According to DFT (r2SCAN), Ba4Mo3O12(AsO4) (C2) (remark: the magnetic order is undecided) has a largest atomic moment of 0.19 μB, a magnetisation of 0.03 T and a lead of parallel spins over the best other order of 0.0 meV per magnetic atom.
At the DFT (r2SCAN) level, a neutral O vacancy in SrLaCuO4 (I4mm) (O-rich) shows a defect formation energy of 1.6 eV.
According to hybrid DFT (HSE06), NiTi2O5 (Cmcm) has a net moment of 0.0 μB/atom.
According to RPBE, Pt3Te8 (02-21) (R-3, #148) (remark: perhaps lowered by a distortion) has a surface energy of 0.1 J/m2.
According to DFT (r2SCAN), AcAlP2 (Pnma, #62) has a volume of 24 Å³/atom.
At the DFT (r2SCAN) level, KScOF2 (P4/mmm, #123) shows a bulk modulus of 100 GPa.
According to r2SCAN+rVV10, Cd3Zn7Cl16 (Pm) has a shear modulus of 10 GPa and a Young's modulus of 26 GPa.
According to DFT (r2SCAN), the (311) surface of CaBi2Ta2O9 (Cmc21) has a surface energy of 1.0 J/m2.
At the DFT (r2SCAN) level, CsTi6Ru8Os8Al8As2 (P4/mmm, #123) shows a volume of 16 Å³/atom.
According to DFT (r2SCAN), H_i in ScNi2P2 (P-3m1, #164) has a binding energy of one added H atom of -0.67 eV, a volume that one added H atom takes up of 3.4 Å³ and a change of the cell's net moment with one H atom added of 0.00 μB.
According to r2SCAN+rVV10, NiAs-type magnesium telluride (P63/mmc, #194) has a calculated band gap of 1.4 eV. Experimentally, MgTe (phase not stated) has a band gap of 3.49 eV.
At the r2SCAN+rVV10 level, In8Al8SbAs15 (P2221, #17) shows a bulk modulus of 67 GPa.